First-principles data

compound & symmetry & theory & result \\
\hline
Zr6Sn2C & Fm-3m, #225 & DFT-r2SCAN & first-neighbor distance r(Zr–C) 2.29 Å; first-neighbor distance r(Zr–Sn) 3.20 Å \\
KIn3Br4 & P2/c, #13 & r2SCAN+rVV10 & first-neighbor distance r(In–Br) 2.93 Å; first-neighbor distance r(K–Br) 3.22 Å \\
TaNb5Ru6 & Cmmm, #65 & DFT-r2SCAN & first-neighbor distance r(Nb–Ru) 2.67 Å; first-neighbor distance r(Ta–Ru) 2.67 Å \\
In2Te3 & C2/m & r2SCAN+rVV10 & first-neighbor distance r(In–Te) 2.87 Å \\
SrPd2PtAs & P4/nmm, #129 & DFT-r2SCAN & first-neighbor distance r(Pt–As) 2.37 Å; first-neighbor distance r(Pd–As) 2.48 Å; first-neighbor distance r(Sr–Pt) 3.11 Å \\
RbFe2Br6 & C2 & r2SCAN+U+rVV10 & first-neighbor distance r(Fe–Br) 2.31 Å; first-neighbor distance r(Rb–Br) 3.37 Å \\
NdCuS2 & P21/c, #14 & DFT-r2SCAN & first-neighbor distance r(Cu–S) 2.32 Å; first-neighbor distance r(Nd–S) 2.83 Å \\
AlCrF6 & Fm-3m, #225 & r2SCAN+U & first-neighbor distance r(Al–F) 1.80 Å; first-neighbor distance r(Cr–F) 1.90 Å \\
YRu2Ga3 & Cmcm, #63 & DFT-r2SCAN & first-neighbor distance r(Ru–Ga) 2.46 Å; first-neighbor distance r(Y–Ga) 2.94 Å \\
FeNi3B2 & Fmm2, #42 & DFT-r2SCAN & closest B–B contact distance 2.08 Å; first-neighbor distance r(Ni–B) 2.12 Å; first-neighbor distance r(Fe–B) 2.17 Å \\
Sc6Ni5Pd & Cmmm, #65 & DFT-r2SCAN & first-neighbor distance r(Sc–Ni) 2.70 Å; first-neighbor distance r(Sc–Pd) 2.77 Å \\
Ac2PaNpN6 & P21/c, #14 & DFT-r2SCAN & first-neighbor distance r(Np–N) 2.09 Å; first-neighbor distance r(Pa–N) 2.23 Å; first-neighbor distance r(Ac–N) 2.63 Å \\
Fr2PuO2Br4 & P21/c, #14 & r2SCAN+U & first-neighbor distance r(Pu–O) 1.74 Å; first-neighbor distance r(Pu–Br) 2.83 Å; first-neighbor distance r(Fr–O) 3.42 Å \\
CaPt3Al5 & Pnma, #62 & DFT-r2SCAN & first-neighbor distance r(Pt–Al) 2.46 Å; first-neighbor distance r(Ca–Al) 3.18 Å \\
CaMg3GeN4 & Cm, #8 & DFT-r2SCAN & first-neighbor distance r(Ge–N) 1.84 Å; first-neighbor distance r(Mg–N) 2.02 Å; first-neighbor distance r(Ca–N) 2.47 Å \\
ZrGeTe3Se & Cmc21, #36 & r2SCAN+rVV10 & first-neighbor distance r(Ge–Se) 2.48 Å; first-neighbor distance r(Ge–Te) 2.66 Å; closest Te–Te contact distance 2.73 Å; first-neighbor distance r(Zr–Se) 2.78 Å \\